Calculated properties

YCrGeO5 [Pbam], at 600 K
functional: r2SCAN+U
median free path (heat carriers): 21 nm
median speed (heat carriers): 3.7 km/s
median lifetime (heat carriers): 4.8 ps

triclinic K2MgMo2O8·2H2O [P-1], T/K = 300
functional: r2SCAN
median free path (heat carriers): 12 nm
median speed (heat carriers): 2.4 km/s
median lifetime (heat carriers): 4.4 ps

GaAlSb2 [I-42d], at 600 K
functional: r2SCAN+rVV10
median free path (heat carriers): 560 nm
median speed (heat carriers): 2.4 km/s
median lifetime (heat carriers): 200 ps

orthorhombic Y2TeSe2 [Immm], T/K = 300
functional: r2SCAN+rVV10
median free path (heat carriers): 20 nm
median speed (heat carriers): 2.1 km/s
median lifetime (heat carriers): 10 ps